a-SiO2 (free OH termination) + 0.7 HCl(ads)/nm² in a rearranged geometry, 1.45 nm² cell | r2SCAN+rVV10 (remark: a rebuilt layer, which a real surface needn't reach; one patch of a glass that a learned potential made) | vacuum level offset between the modified and unmodified surfaces (modified minus unmodified), referenced to the bulk-like region of the slab: 0.24 eV
bare m-HfO2(001) in a rearranged geometry after 1:2 exchange of oxygen for bromine at 5.7 O sites/nm², 1.05 nm² cell | RPBE//r2SCAN+rVV10 (remark: a rebuilt layer, which a real surface needn't reach) | vacuum level offset between the modified and unmodified surfaces (modified minus unmodified), referenced to the bulk-like region of the slab: 0.53 eV
(2×1)-reconstructed Si(100) carrying one H on every dimer atom and 1.7 adsorbed HCl/nm², 1.18 nm² cell | RPBE//r2SCAN+rVV10 (remark: a rebuilt layer, which a real surface needn't reach; r2SCAN+rVV10 missed its lab check on level shifts) | vacuum level offset between the modified and unmodified surfaces (modified minus unmodified), referenced to the bulk-like region of the slab: 0.36 eV
β-Si3N4(0001) with 6.0 F and 6.0 NH per nm², after replacing 2.0 N per nm² by 3 F each, 1.50 nm² cell | r2SCAN+rVV10 (remark: a rebuilt layer, which a real surface needn't reach) | vacuum level offset between the modified and unmodified surfaces (modified minus unmodified), referenced to the bulk-like region of the slab: 0.56 eV
Cl-covered AlN(10-10) at a coverage of 6.5 Cl atoms/nm², starting from the clean surface, 0.93 nm² cell | HSE06//r2SCAN+rVV10 (remark: a rebuilt layer, which a real surface needn't reach) | vacuum level offset between the modified and unmodified surfaces (modified minus unmodified), referenced to the bulk-like region of the slab: 1.76 eV
amorphous Al2O3 with F (rearranged, 2.7 O replaced per nm², 2 F added per O removed), 1.11 nm² cell | rev-vdW-DF2//r2SCAN+rVV10 (remark: one patch of a glass that a learned potential made) | vacuum level offset between the modified and unmodified surfaces (modified minus unmodified), referenced to the bulk-like region of the slab: 0.24 eV